DFT results

Task: estimate the HSE03 result for FeCoPd4Ni10 (C2/m, No. 12) (under uniaxial strain of +0.5% in the [010] direction).
Answer: calculated band gap 0.00 eV

Q: What does HSE06 give for In3VO7 (R3m) (+1% biaxial strain in the (0001) plane)?
A: The strain normal to the (0001) plane is -1.091 %.

Q: What does r²SCAN give for Zn4ScAlO7 (P6_3/mmc, No. 194)?
A: The mean electron mass is 0.32 electron masses.

Q: What does LDA give for SiSn (P63/mmc)?
A: The volume is 21.6 Å³ per atom.

Q: What does PBEsol give for SmAg2Zn (C2/c, No. 15)?
A: The density is 8.742 g/cm³, the mean distance to the nearest neighbour is 2.744 Å, the lattice constant a is 5.418 Å, the lattice constant b is 12.92 Å, the lattice constant c is 5.352 Å and the β of the conventional cell is 118.9 °.

Experimentally, Cu2ZnSiSe4 (orthorhombic, wurtzite-derived, Pmn21) at ambient pressure has a band gap of 2.2 eV.
Task: estimate the HSE12 result for Cu2ZnSiSe4 (Pmn21) (at 2 GPa).
Answer: calculated band gap 2.18 eV

Task: estimate the MS-PBEl result for Cu3AsS3Se (Cm, No. 8) ((010) biaxial strain, ε = -1.5%).
Answer: density of states within about 0.2 eV of the Fermi level 0.100 states/eV per atom

Task: estimate the SevenNet-0 (machine-learned potential) result for Nb4FeIr3 (I4/mmm, No. 139).
Answer: energy of formation -0.32 eV per atom

Task: estimate the WC result for Zr2Sn (I4/mcm, No. 140).
Answer: calculated band gap 0.00 eV

Task: estimate the PET-OMAD-S (machine-learned potential) result for LuCu2Si (Cmcm).
Answer: energy of formation -0.45 eV per atom

Q: What does HSE06 give for ordered PbMgS0.5Se1.5 (P4mm, No. 99) ((110) plane strained biaxially by +3%, remaining dimensions unchanged)?
A: The mean distance to the nearest neighbour is 2.671 Å, the shortest distance from Se to its first shell of neighbours is 2.641 Å and the longest distance from Se to its first shell of neighbours is 3.695 Å.

Q: What does WC give for TaFe6In (P4/mmm, No. 123)?
A: The net moment is 1.46 μB per atom.